Within PBEsol, Co1 Pt2 [I4/mmm] ((001) plane strained biaxially by +2%) is found to have a net moment of 0.88 μB/atom.
Nb1 S1 Se3 V1 [P3m1] was studied in TM, where its net moment equals 0.14 μB/atom.
Ti2V3N5 [P-6m2] was studied in r2SCAN, where its net moment equals 0.19 μB/atom.
Within TASK, MnPd3 [P63/mmc] is found to have a net moment of 1.27 μB/atom.